Crystal & Space group & System & Theory & Result \\
\hline
cubic boron phosphide & - & -3% equibiaxial strain in (110), other strain components zero & r2SCAN & ⟨d$_{NN}$⟩ 1.911 angstrom; d$_{min}$(P–first shell) 1.911 angstrom; longest P–neighbour distance in the first coordination sphere 1.935 angstrom \\
ordered Hf$_{0.2}$Zr$_{0.8}$S$_{0.6}$Se$_{1.4}$ & P3m1 & - & PET-OMat-S+D3(BJ) (machine-learned potential) & volume per atom 23.6 Å³ per atom \\
MgCaO2 & Pmmn & - & PBEsol & formation enthalpy -2.86 eV/atom \\
Zr$_2$N$_2$Se & P6$_3$/mmc & external pressure of 8 GPa & HISS & lowest Γ-point phonon frequency excluding acoustic modes (imaginary reported as negative) 83.57 cm⁻¹ \\